{"formula": "VSe3", "sg": "P21/m", "xc": "r²SCAN+rVV10 shifted to the HSE06 gap", "n(0)": 3.66, "electronic contribution to the dielectric constant": 13.4, "real refractive index (589 nm)": 4.27, "zero-frequency electronic birefringence Δn(0)": 1.073, "double refraction for 589 nm light": 1.204, "direct-transition absorption onset at α = 1 × 10⁴ cm⁻¹ [eV]": 0.98}
{"formula": "Tl3ZnCl5", "sg": "I4/mcm", "xc": "r²SCAN+rVV10 shifted to the HSE06 gap", "n(0)": 2.05, "electronic contribution to the dielectric constant": 4.21, "real refractive index (589 nm)": 2.12, "zero-frequency electronic birefringence Δn(0)": 0.038, "double refraction for 589 nm light": 0.046, "reciprocal dispersive power": 21}
{"formula": "C14H16MnN2O6", "sg": "P21/c", "xc": "r²SCAN+rVV10 shifted to the HSE06 gap", "n(0)": 1.68, "electronic contribution to the dielectric constant": 2.83, "real refractive index (589 nm)": 1.71, "zero-frequency electronic birefringence Δn(0)": 0.165, "double refraction for 589 nm light": 0.182, "reciprocal dispersive power": 34}
{"formula": "TbLuCu2O2Se2", "sg": "P4mm", "xc": "r²SCAN shifted to the HSE06 gap", "n(0)": 2.61, "electronic contribution to the dielectric constant": 6.81, "real refractive index (589 nm)": 2.81, "zero-frequency electronic birefringence Δn(0)": 0.082, "double refraction for 589 nm light": 0.153, "direct-transition absorption onset at α = 1 × 10⁴ cm⁻¹ [eV]": 2.33}
{"formula": "TlCuThTe3", "sg": "Cmcm", "xc": "r²SCAN+rVV10 shifted to the HSE06 gap", "n(0)": 3.12, "electronic contribution to the dielectric constant": 9.73, "real refractive index (589 nm)": 3.75, "zero-frequency electronic birefringence Δn(0)": 0.183, "double refraction for 589 nm light": 0.303, "direct-transition absorption onset at α = 1 × 10⁴ cm⁻¹ [eV]": 1.89}
{"formula": "MnBPO4(OH)2", "sg": "P3221", "xc": "r²SCAN+U shifted to the HSE06 gap", "n(0)": 1.61, "electronic contribution to the dielectric constant": 2.60, "real refractive index (589 nm)": 1.63, "zero-frequency electronic birefringence Δn(0)": 0.016, "double refraction for 589 nm light": 0.017, "reciprocal dispersive power": 78}
{"formula": "C6H5Cl3KNO5Ru", "sg": "P-1", "xc": "r²SCAN+rVV10 shifted to the HSE06 gap", "n(0)": 1.88, "electronic contribution to the dielectric constant": 3.54, "real refractive index (589 nm)": 1.97, "zero-frequency electronic birefringence Δn(0)": 0.399, "double refraction for 589 nm light": 0.488, "reciprocal dispersive power": 13}
{"formula": "LiCaYS3", "sg": "C2/m", "xc": "r²SCAN shifted to the HSE06 gap", "n(0)": 2.28, "electronic contribution to the dielectric constant": 5.20, "real refractive index (589 nm)": 2.40, "zero-frequency electronic birefringence Δn(0)": 0.040, "double refraction for 589 nm light": 0.047, "direct-transition absorption onset at α = 1 × 10⁴ cm⁻¹ [eV]": 3.28}
{"formula": "RbNa2NpI6", "sg": "R3", "xc": "r²SCAN+rVV10 shifted to the HSE06 gap", "n(0)": 1.81, "electronic contribution to the dielectric constant": 3.26, "real refractive index (589 nm)": 1.85, "zero-frequency electronic birefringence Δn(0)": 0.019, "double refraction for 589 nm light": 0.024, "reciprocal dispersive power": 28}
{"formula": "PdHfF6", "sg": "P-31c", "xc": "r²SCAN shifted to the HSE06 gap", "n(0)": 1.57, "electronic contribution to the dielectric constant": 2.47, "real refractive index (589 nm)": 1.59, "zero-frequency electronic birefringence Δn(0)": 0.028, "double refraction for 589 nm light": 0.031, "reciprocal dispersive power": 46}
{"formula": "K2MgSn2S6", "sg": "C2/m", "xc": "r²SCAN+rVV10 shifted to the HSE06 gap", "n(0)": 2.25, "electronic contribution to the dielectric constant": 5.05, "real refractive index (589 nm)": 2.36, "zero-frequency electronic birefringence Δn(0)": 0.129, "double refraction for 589 nm light": 0.170, "reciprocal dispersive power": 14}
{"formula": "CaZnOS", "sg": "Pnma", "xc": "r²SCAN shifted to the HSE06 gap", "n(0)": 2.05, "electronic contribution to the dielectric constant": 4.21, "real refractive index (589 nm)": 2.11, "zero-frequency electronic birefringence Δn(0)": 0.108, "double refraction for 589 nm light": 0.123, "reciprocal dispersive power": 24}
{"formula": "Sr3Al2P4", "sg": "Pnnm", "xc": "r²SCAN+rVV10 shifted to the HSE06 gap", "n(0)": 2.71, "electronic contribution to the dielectric constant": 7.35, "real refractive index (589 nm)": 3.03, "zero-frequency electronic birefringence Δn(0)": 0.057, "double refraction for 589 nm light": 0.008, "direct-transition absorption onset at α = 1 × 10⁴ cm⁻¹ [eV]": 1.86}
{"formula": "Na2CeAcS4", "sg": "P2/m", "xc": "r²SCAN+rVV10 shifted to the HSE06 gap", "n(0)": 2.04, "electronic contribution to the dielectric constant": 4.17, "real refractive index (589 nm)": 2.10, "zero-frequency electronic birefringence Δn(0)": 0.096, "double refraction for 589 nm light": 0.107, "reciprocal dispersive power": 26}
{"formula": "Li3CeBi2", "sg": "P-3m1", "xc": "r²SCAN shifted to the HSE06 gap", "n(0)": 3.82, "electronic contribution to the dielectric constant": 14.6, "real refractive index (589 nm)": 4.03, "zero-frequency electronic birefringence Δn(0)": 0.003, "double refraction for 589 nm light": 0.488, "direct-transition absorption onset at α = 1 × 10⁴ cm⁻¹ [eV]": 1.05}
{"formula": "Rb2AlBr5", "sg": "I4mm", "xc": "r²SCAN+rVV10 shifted to the HSE06 gap", "n(0)": 1.71, "electronic contribution to the dielectric constant": 2.92, "real refractive index (589 nm)": 1.74, "zero-frequency electronic birefringence Δn(0)": 0.038, "double refraction for 589 nm light": 0.043, "reciprocal dispersive power": 36}
{"formula": "Tb3GaO6", "sg": "Cmc21", "xc": "r²SCAN shifted to the HSE06 gap", "n(0)": 1.92, "electronic contribution to the dielectric constant": 3.69, "real refractive index (589 nm)": 1.95, "zero-frequency electronic birefringence Δn(0)": 0.029, "double refraction for 589 nm light": 0.031, "reciprocal dispersive power": 46}
{"formula": "BaRu2O6", "sg": "P-31m", "xc": "r²SCAN shifted to the HSE06 gap", "n(0)": 2.50, "electronic contribution to the dielectric constant": 6.25, "real refractive index (589 nm)": 2.88, "zero-frequency electronic birefringence Δn(0)": 0.468, "double refraction for 589 nm light": 0.731, "direct-transition absorption onset at α = 1 × 10⁴ cm⁻¹ [eV]": 2.36}
{"formula": "Tl2HfW3O12", "sg": "R-3m", "xc": "r²SCAN shifted to the HSE06 gap", "n(0)": 2.24, "electronic contribution to the dielectric constant": 5.03, "real refractive index (589 nm)": 2.34, "zero-frequency electronic birefringence Δn(0)": 0.039, "double refraction for 589 nm light": 0.040, "reciprocal dispersive power": 17}
{"formula": "SrDy2O4", "sg": "Pnma", "xc": "r²SCAN shifted to the HSE06 gap", "n(0)": 1.92, "electronic contribution to the dielectric constant": 3.68, "real refractive index (589 nm)": 1.95, "zero-frequency electronic birefringence Δn(0)": 0.036, "double refraction for 589 nm light": 0.039, "reciprocal dispersive power": 45}
{"formula": "CsSbBr6", "sg": "C2/m", "xc": "r²SCAN+rVV10 shifted to the HSE06 gap", "n(0)": 2.02, "electronic contribution to the dielectric constant": 4.08, "real refractive index (589 nm)": 2.35, "zero-frequency electronic birefringence Δn(0)": 0.084, "double refraction for 589 nm light": 0.165, "direct-transition absorption onset at α = 1 × 10⁴ cm⁻¹ [eV]": 1.81}
{"formula": "KBiZn2Cl8", "sg": "R-3", "xc": "r²SCAN shifted to the HSE06 gap + spin-orbit coupling", "n(0)": 1.90, "electronic contribution to the dielectric constant": 3.62, "real refractive index (589 nm)": 1.97, "zero-frequency electronic birefringence Δn(0)": 0.013, "double refraction for 589 nm light": 0.016, "reciprocal dispersive power": 17}
{"formula": "MgCd2NpO6", "sg": "P21/c", "xc": "r²SCAN shifted to the HSE06 gap", "n(0)": 2.12, "electronic contribution to the dielectric constant": 4.49, "real refractive index (589 nm)": 2.18, "zero-frequency electronic birefringence Δn(0)": 0.041, "double refraction for 589 nm light": 0.043, "reciprocal dispersive power": 25}
{"formula": "Rb2HgSeBr6", "sg": "I4/mmm", "xc": "r²SCAN+rVV10 shifted to the HSE06 gap", "n(0)": 2.43, "electronic contribution to the dielectric constant": 5.92, "real refractive index (589 nm)": 3.03, "zero-frequency electronic birefringence Δn(0)": 0.124, "double refraction for 589 nm light": 0.690, "direct-transition absorption onset at α = 1 × 10⁴ cm⁻¹ [eV]": 1.87}
{"formula": "HfAuAl", "sg": "F-43m", "xc": "r²SCAN shifted to the HSE06 gap", "n(0)": 4.17, "electronic contribution to the dielectric constant": 17.4, "real refractive index (589 nm)": 5.02, "direct-transition absorption onset at α = 1 × 10⁴ cm⁻¹ [eV]": 1.14, "computed onset–gap separation (E_onset − E_gap) [eV]": 0.20, "direct-transition absorption onset at α = 10 × 10⁴ cm⁻¹ [eV]": 1.44}
{"formula": "Li2Hg2IrO6", "sg": "C2/m", "xc": "r²SCAN shifted to the HSE06 gap", "n(0)": 2.78, "electronic contribution to the dielectric constant": 7.71, "real refractive index (589 nm)": 2.15, "zero-frequency electronic birefringence Δn(0)": 0.957, "double refraction for 589 nm light": 1.094, "direct-transition absorption onset at α = 1 × 10⁴ cm⁻¹ [eV]": 1.43}
{"formula": "ZnMnGa4S8", "sg": "P-4", "xc": "r²SCAN shifted to the HSE06 gap", "n(0)": 2.30, "electronic contribution to the dielectric constant": 5.28, "real refractive index (589 nm)": 2.39, "zero-frequency electronic birefringence Δn(0)": 0.007, "double refraction for 589 nm light": 0.008, "reciprocal dispersive power": 19}
{"formula": "RbScGeS4", "sg": "P21/m", "xc": "r²SCAN+rVV10 shifted to the HSE06 gap", "n(0)": 2.25, "electronic contribution to the dielectric constant": 5.08, "real refractive index (589 nm)": 2.37, "zero-frequency electronic birefringence Δn(0)": 0.137, "double refraction for 589 nm light": 0.176, "direct-transition absorption onset at α = 1 × 10⁴ cm⁻¹ [eV]": 3.10}
{"formula": "Na2AgCdBr6", "sg": "P1", "xc": "r²SCAN+rVV10 shifted to the HSE06 gap", "n(0)": 2.38, "electronic contribution to the dielectric constant": 5.67, "real refractive index (589 nm)": 1.92, "zero-frequency electronic birefringence Δn(0)": 0.611, "double refraction for 589 nm light": 0.336, "direct-transition absorption onset at α = 1 × 10⁴ cm⁻¹ [eV]": 1.06}
{"formula": "C2H8N8O6Sr", "sg": "C2/c", "xc": "r²SCAN+rVV10 shifted to the HSE06 gap", "n(0)": 1.70, "electronic contribution to the dielectric constant": 2.91, "real refractive index (589 nm)": 1.74, "zero-frequency electronic birefringence Δn(0)": 0.231, "double refraction for 589 nm light": 0.257, "reciprocal dispersive power": 25}
{"formula": "BaTlInAs2", "sg": "C2/m", "xc": "r²SCAN+rVV10 shifted to the HSE06 gap", "n(0)": 3.64, "electronic contribution to the dielectric constant": 13.2, "real refractive index (589 nm)": 4.14, "zero-frequency electronic birefringence Δn(0)": 0.042, "double refraction for 589 nm light": 0.417, "direct-transition absorption onset at α = 1 × 10⁴ cm⁻¹ [eV]": 1.01}
{"formula": "CrAsTe", "sg": "Pca21", "xc": "r²SCAN shifted to the HSE06 gap", "n(0)": 3.95, "electronic contribution to the dielectric constant": 15.6, "real refractive index (589 nm)": 5.03, "zero-frequency electronic birefringence Δn(0)": 0.051, "double refraction for 589 nm light": 0.142, "direct-transition absorption onset at α = 1 × 10⁴ cm⁻¹ [eV]": 1.48}